C4F12P2 (space group P-1) was studied in PBEsol+D3(BJ) (remark: doubtful: it includes the strain energy of another functional's geometry), where its formation energy per atom equals -1.4 eV atom⁻¹.
Within HSE06, cherepanovite (rhodium monoarsenide) is found to have a formation energy per atom of -0.7 eV atom⁻¹.